Simulation summary

HSE06 on r2SCAN geometries predicts that a Ga atom (bonded to 4 O; 3.54 Å from the defect) at interstitial H (charge -1; as a hydroxyl; nearest metals Ga at 2.4 Å, Zn at 2.6 Å, In at 2.8 Å, Ga at 3.1 Å and Zn at 3.3 Å) in amorphous InGaZnO4 (remark: such values missed their lab check; a learned potential made the glass; metals trap two of the electrons, and in HSE06 such forms are almost never as stable as charge +1; includes a lasting rearrangement of the glass) has a C_Q (e²qQ/h) of ⁷¹Ga of 26.2 MHz.